HSE predicts that In_Si point defect close to the interface of amorphous SiO₂ on amorphous InGaZnO₄ (site in the amorphous SiO₂ film, 0.9 Å off interface 2, CN = 4 (O)) (remark: one site in one model; includes a wider rearrangement of the stack; involves a charge at which the stack's own anions bond to each other; not converged with the cell's size; this method missed its lab check) has a defect level (+1/0) above EV of a-InGaZnO₄ of 0.07 eV, a trap depth below the conduction band of amorphous InGaZnO₄, +1/0 transition of 2.55 eV, a defect level (+1/0) above EV of a-SiO₂ of 1.17 eV and a trap depth below the conduction band of amorphous SiO₂, +1/0 transition of 6.30 eV. TASK predicts that O vacancy with added H near the amorphous HfO₂/amorphous InGaZnO₄ interface (0.8 Å into the a-InGaZnO₄ from interface 1) (remark: one site in one model; one charge is only metastable; the passivant doesn't stay bonded at the defect; includes a wider rearrangement of the stack; the same calculation in HSE06 missed its lab check) has a defect level (+3/+2) above EV of a-InGaZnO₄ of 4.03 eV. HISS predicts that C on O's site with added H near the interface of amorphous Al2O3 on amorphous InGaZnO4 (2.8 Å into the amorphous InGaZnO4 from interface 1) (remark: one site in one model; a metastable level in HSE06; includes a wider rearrangement of the stack; an unsure charge correction; its depth differs with its charge; the same calculation in HSE06 missed its lab check) has a defect level (+4/+3) above EV of a-InGaZnO₄ of 2.47 eV.